{"formula": "Rh3NiGa2", "sg": "P4/mmm", "case": "Pb substituting for Ga, 1 in 8", "xc": "rev-vdW-DF2", "density of states within about 0.4 eV of the Fermi level [states/eV per atom]": 0.830, "spin polarisation near the Fermi level [%]": -28.62, "net spin moment of the cell [μB]": 4.875, "largest spin moment on one atom [μB]": 0.708}
{"formula": "Sr2CuO2ClI", "sg": "I4mm, #107", "case": "point defect V_I^×, 35-atom cell", "xc": "GGA-PBEsol", "density of states within about 0.4 eV of the Fermi level [states/eV per atom]": 0.099}